| formula | symmetry | system | functional | remark | result |
|---|---|---|---|---|---|
| NbS₄Sn | C2/m, No. 12 | - | r2SCAN | - | DOS within ~0.2 eV of E_F 0.420 states/eV per atom |
| Sc2IrCo | Fm-3m | (110) surface, 11.1 Å film | BEEF-vdW | - | DOS within ~0.2 eV of E_F 0.744 states/eV per atom; spin polarization P close to the Fermi level -24.79 %; max. atomic spin moment m_s 0.958 μB |
| Au₃Ba₂ | R3̄m, No. 166 | - | r²SCAN+SOC | - | DOS within ~0.2 eV of E_F 0.537 states/eV per atom |
| La₂Sb | P4/nmm, No. 129 | - | r2SCAN | - | DOS within ~0.2 eV of E_F 1.026 states/eV per atom |
| Al₄Co₃ | R3m, No. 160 | - | PBEsol | - | DOS within ~0.2 eV of E_F 0.786 states/eV per atom; spin polarization P close to the Fermi level -32.03 %; max. atomic spin moment m_s 1.370 μB |
| Ba₂GeSn | Amm2, No. 38 | - | r²SCAN+rVV10 | - | DOS within ~0.2 eV of E_F 0.310 states/eV per atom; ⟨v_F⟩ 3.132 10⁵ m/s |
| Rh₆Ti₅V | Immm, No. 71 | (010)-oriented surface, 10.3 Å film | PBEsol | - | DOS within ~0.2 eV of E_F 0.816 states/eV per atom; spin polarization P close to the Fermi level -10.86 %; max. atomic spin moment m_s 1.187 μB |
| In₃Rh₂Sc₃ | P6̄2m, No. 189 | (101̄0)-oriented surface, 6.4 Å film | LDA | - | DOS within ~0.2 eV of E_F 0.922 states/eV per atom |
| Ba2GaSe | Cmcm | (001) surface, 6.8 Å film | PBEsol | - | DOS within ~0.2 eV of E_F 0.672 states/eV per atom |
| B₂CoIrSr | I4̄m2, No. 119 | (100)-oriented surface, 5.6 Å film | HSE06 | - | DOS within ~0.2 eV of E_F 0.304 states/eV per atom |
| Sc4Co2Cu | R-3m | (0001) surface, 14.1 Å film | r²SCAN+rVV10 | - | DOS within ~0.2 eV of E_F 0.732 states/eV per atom |
| Hg₂Yb | P6/mmm, No. 191 | (101̄1)-oriented surface, 10.6 Å film | HSE06 | doubtful | DOS within ~0.2 eV of E_F 0.589 states/eV per atom |
| N₆ScY₂Zr₃ | C2/m, No. 12 | (010)-oriented surface, 9.8 Å film | PBEsol | - | DOS within ~0.2 eV of E_F 0.430 states/eV per atom |
| AlMg₄Sn | P4/mmm, No. 123 | (101)-oriented surface, 15.4 Å film | vdW-DF-C09 | doubtful | DOS within ~0.2 eV of E_F 0.350 states/eV per atom |
| AsIn₅N₂Sb₂ | Cm, No. 8 | - | HSE06 | - | DOS within ~0.2 eV of E_F 0.102 states/eV per atom |
| Al₃CuFe₂ | - | (110) surface slab, about 8 Å thick, with Mn for the outermost Cu | HSE06 | - | DOS within ~0.2 eV of E_F 0.209 states/eV per atom; spin polarization P close to the Fermi level 3.26 %; max. atomic spin moment m_s 3.972 μB |
| AsPdRh | P4/nmm, No. 129 | (100)-oriented surface, 5.8 Å film | PBEsol | - | DOS within ~0.2 eV of E_F 0.584 states/eV per atom |
| Ni2AuCu | P4mm | (110) surface, 7.7 Å film | HSEsol | - | DOS within ~0.2 eV of E_F 0.218 states/eV per atom; spin polarization P close to the Fermi level -9.51 %; max. atomic spin moment m_s 1.002 μB |
| GeHfIr | P6₃mc, No. 186 | (112̄0)-oriented surface, 10.6 Å film | r²SCAN+SOC | doubtful: the cells may differ in a second way, such as a distortion that only some of them made, so their differences needn't come from the stated change | DOS within ~0.2 eV of E_F 0.279 states/eV per atom |
| Al₂AuLaPt | P4/nmm, No. 129 | (100)-oriented surface, 8.7 Å film | MS-B86bl | - | DOS within ~0.2 eV of E_F 0.629 states/eV per atom |
| AlCu₂PtSc₄ | R3̄m, No. 166 | (112̄0)-oriented surface, 9.2 Å film | HSE06 | - | DOS within ~0.2 eV of E_F 0.549 states/eV per atom |
| B₄NiZr | Cmmm, No. 65 | (110)-oriented surface, 11.2 Å film | WC | - | DOS within ~0.2 eV of E_F 0.328 states/eV per atom |
| Pd₂Si₂Sr | - | (100) surface slab, about 8 Å thick, with Cu for the outermost Pd | r2SCAN | - | DOS within ~0.2 eV of E_F 0.550 states/eV per atom |
| Al₃CuSi₂Zr₃ | P6̄2m, No. 189 | (101̄0)-oriented surface, 5.8 Å film | PBEsol | - | DOS within ~0.2 eV of E_F 0.693 states/eV per atom |
| CoMoRu₄ | P6̄m2, No. 187 | (112̄0)-oriented surface, 5.4 Å film | PBEsol | - | DOS within ~0.2 eV of E_F 1.462 states/eV per atom; spin polarization P close to the Fermi level 7.61 %; max. atomic spin moment m_s 1.656 μB |
| Al₄Cu₂Ti | R3m, No. 160 | - | rev-vdW-DF2 | - | DOS within ~0.2 eV of E_F 0.496 states/eV per atom |
| Hf₂InRh₂ | P4/mbm, No. 127 | (100)-oriented surface, 11.3 Å film | r2SCAN | doubtful | DOS within ~0.2 eV of E_F 0.474 states/eV per atom |
| BCU | Cmcm, No. 63 | (100)-oriented surface, 3.6 Å film | PBEsol+SOC | - | DOS within ~0.2 eV of E_F 2.101 states/eV per atom |
| NbPdSi | P-62m | - | PBEsol | - | DOS within ~0.2 eV of E_F 0.831 states/eV per atom; Hill shear modulus 103.8 GPa; Young's modulus E in the Hill approximation 267.6 GPa; stiffness matrix element C11 343.1 GPa; stiffness matrix element C12 140.9 GPa; stiffness matrix element C13 162.2 GPa |
| Ge₂La₃PdSn₃ | P6̄2m, No. 189 | (101̄0)-oriented surface, 19.8 Å film | HSE06 | doubtful: the cells may differ in a second way, such as a distortion that only some of them made, so their differences needn't come from the stated change | DOS within ~0.2 eV of E_F 0.326 states/eV per atom |
| Cu₈Ir | I4/mmm, No. 139 | (100)-oriented surface, 7.6 Å film | r2SCAN | - | DOS within ~0.2 eV of E_F 0.433 states/eV per atom |
| Ni₄P₂Sr | Cmmm, No. 65 | (110)-oriented surface, 14.9 Å film | PBEsol | - | DOS within ~0.2 eV of E_F 0.809 states/eV per atom |